CuCo (space group P-6m2) | PBEsol (remark: without LO-TO splitting) | highest Γ-point phonon frequency: 279 cm-1
ordered Zr0.5Ti0.5GeSi (space group C2) | PET-OMAD-S (machine-learned potential) (remark: without LO-TO splitting) | highest Γ-point phonon frequency: 366 cm-1
PdNiSi2 (space group Pmn21) | PBE (remark: without LO-TO splitting) | highest Γ-point phonon frequency: 417 cm-1
BaSrGa3Al (space group P3m1) | PET-OMAD-S (machine-learned potential) (remark: without LO-TO splitting) | highest Γ-point phonon frequency: 286 cm-1
ordered Mg0.2Hg0.2Zn0.6S (space group R3m) | PET-OMAD-S (machine-learned potential) (remark: without LO-TO splitting) | highest Γ-point phonon frequency: 392 cm-1
SrGeMoO6 (space group P312) | PET-OMat-S (machine-learned potential) (remark: without LO-TO splitting) | highest Γ-point phonon frequency: 730 cm-1
FeLiN (space group P6_3mc) | PET-OMat-S (machine-learned potential) (remark: without LO-TO splitting) | highest Γ-point phonon frequency: 649 cm-1
ZrTiFe2H2 (space group Amm2) | MACE-MPA-0 (machine-learned potential) (remark: without LO-TO splitting) | highest Γ-point phonon frequency: 1184 cm-1
NbHfCN (space group P4/mmm) | PET-OMat-S (machine-learned potential) (remark: without LO-TO splitting) | highest Γ-point phonon frequency: 527 cm-1
Ti2HfCN2 (space group Imm2) | SevenNet-0 (machine-learned potential) (remark: without LO-TO splitting) | highest Γ-point phonon frequency: 566 cm-1
MoZr3C4 (space group C2/m) | PET-OMAD-S (machine-learned potential) (remark: without LO-TO splitting) | highest Γ-point phonon frequency: 677 cm-1
LaSi2NbO8 (space group I-4m2) | SevenNet-l3i5 (machine-learned potential) (remark: without LO-TO splitting) | highest Γ-point phonon frequency: 1004 cm-1
ordered TiNiGe0.5Si0.5 (space group Pmn2_1) | MACE-MPA-0 (machine-learned potential) (remark: without LO-TO splitting) | highest Γ-point phonon frequency: 369 cm-1
ordered In0.8Al0.2As (space group I-4m2) | PBEsol (remark: without LO-TO splitting) | highest Γ-point phonon frequency: 338 cm-1
NiFe4 (space group C2/m) | MEAM (force field) (remark: without LO-TO splitting) | highest Γ-point phonon frequency: 277 cm-1
Ni2InSb (space group Pmn21) | PET-OMat-S (machine-learned potential) (remark: doubtful: it relaxed to a cell whose proportions differ from the given one's by over 8%; without LO-TO splitting) | highest Γ-point phonon frequency: 221 cm-1
Hg2As3I (space group C2/c) | PBE (remark: without LO-TO splitting) | highest Γ-point phonon frequency: 247 cm-1
CoVSi (space group F-43m) | PET-OMat-S (machine-learned potential) (remark: without LO-TO splitting) | highest Γ-point phonon frequency: 356 cm-1
ordered InP0.8As0.2 (space group I-4m2) | MACE-MPA-0 (machine-learned potential) (remark: without LO-TO splitting) | highest Γ-point phonon frequency: 317 cm-1
NiPt2Fe (space group Pmmm) | PET-OMat-S (machine-learned potential) (remark: without LO-TO splitting) | highest Γ-point phonon frequency: 243 cm-1
ordered Ga0.5Al0.5P0.5Sb0.5 (space group R3m) | PET-MAD-S 1.6 (machine-learned potential) (remark: without LO-TO splitting) | highest Γ-point phonon frequency: 380 cm-1
NbHf4C5 (space group I4/mmm) | PET-OMat-S (machine-learned potential) (remark: without LO-TO splitting) | highest Γ-point phonon frequency: 626 cm-1
MgHf2N3I (space group P4/mmm) | PET-OMat-S (machine-learned potential) (remark: without LO-TO splitting) | highest Γ-point phonon frequency: 684 cm-1
ordered BiBr0.5I2.5 (space group Cm) | PET-OMAD-S+D3(BJ) (machine-learned potential) (remark: without LO-TO splitting) | highest Γ-point phonon frequency: 144 cm-1